the reaction HCOOH* + Cl* → HCOO* + HCl* on Mo(110) precovered with 5.3 Cl per nm² (cell cross-section 1.12 nm^2) was studied in rev-vdW-DF2 (remark: this method missed its lab check on clean surfaces' barriers; only an estimate, as no saddle converged), where its ETS(covered) − ETS(clean), both relative to the gas phase equals 0.73 eV.

Within RPBE, C at the coincidence interface of Rh(111) with TiN(001) (one solute atom per 1.00 nm², matched at 16:11 surface cells, rotated by 4.3°, TiN strained by 2.4% and -0.8%) (remark: the same calculation in r2SCAN missed its lab check; an idealized interface, with no sites tried inside the TiN) is found to have a Δ(2γ_int) per solute atom in the Rice-Wang model, solute on the TiN fracture surface (negative = embrittling) of 1.91 eV.

A Ga atom (bonded to 5 O; 3.31 Å from the defect) at interstitial H (charge +1; as a hydroxyl; nearest metals Ga at 2.5 Å, Ga at 2.6 Å, Ga at 2.6 Å, Ga at 3.2 Å and Ga at 3.3 Å) in a-Ga2O3 was studied in r2SCAN meta-GGA (remark: such values missed their lab check; a learned potential made the glass), where its ⁷¹Ga C_Q equals -8.6 MHz and its quadrupole asymmetry parameter η equals 0.51.

Within r2SCAN+rVV10//rev-vdW-DF2, a layer of adsorbed CN on aluminum-terminated Al3Ta (110) (cell cross-section 1.4 nm^2) (remark: not checked against measurements; the surface itself rearranges) is found to have an average formation energy ΔE_form per adsorbed species at 4.3 adsorbates/nm², with gaseous CH4, NH3 and H2 as references of 2.38 eV and an average formation energy ΔE_form per adsorbed species at 5.7 adsorbates/nm², with gaseous CH4, NH3 and H2 as references of 2.39 eV.

Within PBEsol (partly with r2SCAN force constants) + T-matrix and Boltzmann transport, Br at a substitutional site in germanium (+1 charge state, 1 × 10²⁰ defects per cm³, excluding phonon scattering by free carriers) (remark: the same calculation in r2SCAN missed its lab check on dopants that give free carriers; rough, as its electronic state depends on the k-points; the host's gap nearly or wholly closes in this functional) is found to have a relative decrease in lattice thermal conductivity κL at room temperature of 50 % and an increase in thermal resistivity at room temperature of 20 m K/kW.

the gas-phase dissociative ionization e⁻ + SiF2(OSiH3) → SiF2 + SiH3O⁺ (rearranged) + 2 e⁻ was studied in PBE0-D3(BJ)//ωB97X-D3(BJ) (remark: not checked against measurements), where its thermochemical onset at 0 K equals 9.92 eV.

a shorted capacitor of tetragonal (P4mm) KNbO3 (001) between SrO-ended SrNbO3(001) electrodes (17 cation planes thick, ending in NbO2, cubic perovskite SrNbO3 strained to fit the film, abrupt single-domain model) was studied in LDA on r2SCAN+rVV10 geometries (remark: the same calculation in HSE06 missed its lab check; sensitive to the k-mesh; carriers spilled into the film in r2SCAN+rVV10, so barriers and fields reflect a pinned band edge, not the interface; rough, as the potential in the film isn't linear), where its conduction-band offset from the electrode Fermi level (P away from the interface) equals -0.52 eV, its Φn (P pointing toward the interface) equals -0.42 eV, its φBp at the interface where P points from the electrode into the film equals 2.02 eV and its depth of the valence-band maximum below the electrode Fermi level (P toward the interface) equals 1.92 eV.

Within transition-state theory on r2SCAN+rVV10, the reaction O-[C4H12NSi]* + AlMe3 → O-AlMe2* + [C4H12NSi]Me (AlMe3 = trimethylaluminium) at a full inhibitor layer of bis(dimethylamino)dimethylsilane (bound by SiMe2(NMe2)2 + H* → SiC4H12N* + C2H7N; 2.1 per nm²) on non-crystalline SiO2 with 4.1 surface OH groups per square nanometer (A = 1.45 nm², P = 10 Pa) (remark: not checked against measurements; one patch of a glass that a learned potential made; other bonds change too; the slab has a lower form; with estimated vibrations) is found to have a log10 of the net rate per site in s⁻¹ at 150 °C, for this reaction in the absence of competing ones of -10.5, a log10 of the net rate per site in s⁻¹ at 250 °C, for this reaction in the absence of competing ones of -8.2 and a log10 of the net rate per site in s⁻¹ at 350 °C, for this reaction in the absence of competing ones of -7.1.